Simulation summary

monoclinic hafnium(IV) oxide, substitutional nickel impurity at the hafnium site, total magnetization (μB): 2 for q = 0, 1 for q = -1 by HISS (remark: the spin is unsure; a lower electronic state was found; the host also self-traps holes; such barriers missed their lab check, and real ones can be far lower) => Marcus capture barrier (hole capture at charge -1) 0.00 eV
β-Si3N4 (P63/m), interstitial H next to interstitial O, net spin 1 μB at charge 0 and 0 μB at charge -1, in a metastable form at charge -1 by HISS (remark: one charge is never the lowest (negative U); such barriers missed their lab check, and real ones can be far lower) => Marcus capture barrier (electron capture at charge 0) 1.83 eV, Marcus capture barrier (hole capture at charge -1) 0.01 eV
elemental silicon (Si), carbon–gold complex (C_Si–Au_Si), total magnetization (μB): 0 for q = +1, 1 for q = 0 by HSE06 (remark: such barriers missed their lab check, and real ones can be far lower) => Marcus capture barrier (electron capture at charge +1) 1.46 eV, classical capture barrier from the configuration-coordinate curves (hole capture at charge 0) 0.08 eV, Marcus capture barrier (hole capture at charge 0) 0.06 eV
4H-carborundum, vacancy–arsenic complex (V_C–As_Si), on the C h site and the Si h site, net spin polarization 1 μB in the +2 charge state and 0 μB in the +1 charge state by DD-r2SCAN (remark: such barriers missed their lab check, and real ones can be far lower) => Marcus capture barrier (electron capture at charge +2) 2.23 eV, classical capture barrier from the configuration-coordinate curves (hole capture at charge +1) 0.22 eV, Marcus capture barrier (hole capture at charge +1) 0.20 eV